formula & system & theory & remark & result \\
\hline
amorphous SiO2 with 4.1 OH per nm² & reaction O-H* + Hf(NMe2)4 → O-Hf(NMe2)3* + HNMe2 (Hf(NMe2)4 = tetrakis(dimethylamido)hafnium) at a full inhibitor layer of CF3COOH (bound by CF3COOH + OH* → C2O2F3* + H2O; 3.4 per nm²), less one molecule per cell,, 1.45 nm² cell & rev-vdW-DF2//r2SCAN+rVV10 & not checked against measurements; from a constrained structure, not a true saddle; one patch of a glass that a learned potential made; the slab has a lower form & apparent activation energy relative to the separated reactants -0.06 eV; activation barrier from the adsorbed state 0.53 eV \\
the gas-phase ligand exchange RhCl(CO)2 + SiH2Cl2 → RhH(CO)2 + SiHCl3 & - & ωB97M-V//ωB97X-D3(BJ) & not checked against measurements & H(products) − H(reactants) at 298 K -14.3 kJ/mol; reaction free energy ΔG at 100 °C and 1 bar -15.8 kJ/mol; reaction free energy ΔG at 200 °C and 1 bar -16.5 kJ/mol; reaction free energy ΔG at 300 °C and 1 bar -17.2 kJ/mol; reaction free energy ΔG at 400 °C and 1 bar -18.1 kJ/mol \\
amorphous ternary oxide containing gallium and zinc in a mole ratio of 5 to 1 & Ga atom (neighbours O at 1.84, 1.86, 1.86 and 1.86 Å; nearest metal Ga at 2.75 Å; 4.21 Å from the defect) at an O vacancy holding one H (charge 0; as H on metal; the missing O was bonded to 3 Ga; nearest metals Ga at 1.6 Å, Ga at 1.7 Å, Ga at 1.9 Å, Zn at 3.2 Å and Ga at 3.3 Å) & DFT-r2SCAN & not checked against measurements; a learned potential made the glass; this method's Ga and In couplings were 30 to 70% too small in two measured radicals; the isotropic part lacks core polarization; this form is never the stable one in HSE06 & ⁶⁹Ga isotropic hyperfine coupling constant 71.6 MHz; smallest-magnitude ⁶⁹Ga A-tensor principal value 69.3 MHz; intermediate-magnitude principal value of the ⁶⁹Ga hyperfine tensor 69.5 MHz; principal ⁶⁹Ga HFCC (largest in magnitude) 75.8 MHz \\
gaseous trimethylsilane (SiHMe3) & Si atom (bonded to H and 3 C), free gas-phase molecule & r2SCAN on r2SCAN+rVV10 geometries & - & net Bader charge of the silicon atom in the ground state 2.76 e; final-state Bader charge of Si, including the core-hole charge 1.76 e \\
polar orthorhombic (Pca21) Hf0.5Zr0.5O2 with La on 6.25% of the cation sites and Ta on 6.25% of the cation sites & ε_biax = -2%, (001) film, one Hf14Zr14La2Ta2O64 SQS, monodomain, axes: 1 long, 3 along P (P = 0 in fluorite) & r2SCAN+rVV10 & not checked against measurements & second-order elastic constant C44 90 GPa; second-order elastic constant C55 95 GPa; second-order elastic constant C66 141 GPa \\
bare TiN(100) & reaction Mo(PhEt)2 → C16H19Mo* + H* (by C-H scission, on the surface's metal atoms; Mo(PhEt)2 = bis(ethylbenzene)molybdenum) at a full inhibitor layer of butanethiol (bound by BuSH → C4H9S* + ½ H2; 5.6 per nm²), 1.78 nm² cell, gas at 10 Pa & transition-state theory on r2SCAN+rVV10 & not checked against measurements; a structure isn't fully relaxed; from a constrained structure, not a true saddle; its electronic state is in doubt; the final products' energy is unknown; the inhibitors move aside, over an unknown barrier; the reference layer relaxed to a lower form; with estimated vibrations & lg(r_net / s⁻¹) per site, competing pathways excluded, T = 150 °C -48.4; lg(r_net / s⁻¹) per site, competing pathways excluded, T = 250 °C -39.5; lg(r_net / s⁻¹) per site, competing pathways excluded, T = 350 °C -33.4 \\
amorphous Ta2O5 surface with an OH density of 4.7 nm⁻² & reaction O-[C3H9Si]* + HfCl4 → O-HfCl3* + [C3H9Si]Cl at a full inhibitor layer of (dimethylamino)trimethylsilane (bound by SiMe3(NMe2) + H* → SiC3H9* + C2H7N; 3.9 per nm²), less one molecule per cell,, 1.27 nm² surface unit cell & r2SCAN+rVV10 & one patch of a glass that a learned potential made; the slab has a lower form & reacting Si···Cl separation at the transition state 2.50 Å; reacting Hf···O separation at the transition state 2.16 Å; reacting Si···O separation at the transition state 2.16 Å; reacting Hf···Cl separation at the transition state 2.55 Å \\
freestanding HfO2 membrane with (001) faces and 6 cation layers, derived from the monoclinic P21/c polymorph & 2×1 cell, bare, doped with 2 La for Hf and 1 O vacancy per 53 Å² cell, dopants in the second cation layer & one-shot HSE06 on r2SCAN+rVV10 orbitals and geometries & not checked against measurements; the k-mesh can miss a band edge & ionisation potential of the dopant-side surface 7.08 eV; ionisation potential of the surface furthest from the dopants 8.18 eV; χ (dopant-side surface) 2.24 eV; electron affinity (EA) at the face farther from the dopants 3.34 eV; computed VBM–CBM gap (counting any surface states) 4.84 eV \\
amorphous ternary oxide containing indium and gallium in a mole ratio of 2 to 1 & O atom (neighbours Ga at 1.89 Å (which has 4 O), In at 2.07 Å (4 O), In at 2.13 Å (5 O); 2.08 Å from the defect) at an O vacancy holding one H (charge +1; as H on metal; the missing O was bonded to 3 In and 1 Ga; nearest metals In at 2.1 Å, Ga at 2.1 Å, In at 2.4 Å, In at 2.6 Å and In at 3.3 Å) & LAK ΔSCF on r2SCAN geometries & not checked against measurements; a learned potential made the glass; without the cell's charged background, about 0.2 eV higher per unit of positive charge & ΔEB(O 1s) with respect to the pristine-film O average 0.40 eV \\
H2O(ads) → OH(ads) + H(ads) on the Mo(321) surface & - & harmonic transition-state theory on optB88-vdW//rev-vdW-DF2 & the same calculation in rev-vdW-DF2 missed its lab check on barriers & log10 of the forward rate coefficient in s⁻¹ at 200 °C 10.2; log10 of the forward rate coefficient in s⁻¹ at 300 °C 10.5; log10 of the forward rate coefficient in s⁻¹ at 400 °C 10.8; log10 of the reverse rate constant in s⁻¹ at 300 °C, per site at unit coverages -5.1; log10 of the reaction probability per gas-surface collision at 300 °C 0.0 \\
Xe + Os system (two neutral atoms in free space) & most stable electronic state found, E = 0 for the dissociated atoms & scalar-relativistic r2SCAN & not checked against measurements & interatomic potential energy U(r) at r = 0.9 Å 515.6 eV; interatomic potential energy U(r) at r = 1 Å 328.6 eV; interatomic potential energy U(r) at r = 1.1 Å 212.6 eV \\
polar orthorhombic (Pca21) Hf0.5Zr0.5O2 with Yb on 18.8% of the cation sites and compensating vacancies on 4.69% of the O sites & stress-free, one quasi-random Hf13Zr13Yb6O61 cell, single domain, axis 1 the long one and 3 along the polarization as counted from fluorite & DFT-HSE06 & not checked against measurements; the polar phase is strongly distorted & second-order elastic constant C44 72 GPa; second-order elastic constant C55 60 GPa; second-order elastic constant C66 85 GPa \\